Task: estimate the r2SCAN meta-GGA result for Sr5CaO6 in C2/m.
Answer: λ (r2SCAN, electron doping of 0.1 e/atom) 0.27, Allen-Dynes logarithmic average frequency ω_ln for n-type doping of 0.1 carriers per atom, calculated with r2SCAN 28.0 meV, superconducting T_c from an anisotropic r2SCAN calculation with 0.1 extra electrons/atom 0.0 K and r2SCAN superconducting transition temperature at a doping of 0.1 electrons per atom 0.0 K